## Mn2FeF6 (P42/mnm)
r²SCAN+U and HSE06 results
highest polar longitudinal frequency: 511 cm-1

## ordered Hg0.5Cd0.5Se (Pmn2_1)
HSE06+SOC results
undoped Seebeck coefficient with scattering by density of states (300 K): -926 μV/K
undoped Seebeck coefficient with scattering by density of states (600 K): -447 μV/K
undoped Seebeck coefficient with scattering by density of states (900 K): -288 μV/K

## Ag2SrTeSe (P3m1)
r²SCAN+rVV10 and r²SCAN results
electron Frohlich coupling: 0.597
electron polaron binding: 11 meV
electron polaron mass: 0.16 m_e
hole Frohlich coupling: 1.10
hole polaron binding: 21 meV
hole polaron mass: 0.62 m_e

## ScCu3S3 (R-3), free carriers (electrons)
HSE06+SOC results
highest power factor over relaxation time (300 K): 16 ×10¹⁰ W/(m K² s)
highest power factor over relaxation time (600 K): 33 ×10¹⁰ W/(m K² s)
highest power factor over relaxation time (900 K): 44 ×10¹⁰ W/(m K² s)